amorphous HfO2 with 6.7 OH per nm², reaction SiMe2(tBu)(NMe2) → SiMe2(tBu)* + NMe2* (with further changes of bonds; SiMe2(tBu)(NMe2) = (tert-butyl)(dimethylamino)dimethylsilane), 1.19 nm² cell by r²SCAN+rVV10 (remark: one patch of a glass that a learned potential made) → partial charge of the reacting Hf atom at the transition state from Bader analysis 2.71 e, partial charge of the reacting O atom at the transition state from Bader analysis -1.41 e, partial charge of the reacting Si atom at the transition state from Bader analysis 2.94 e, partial charge of the reacting N atom at the transition state from Bader analysis -1.33 e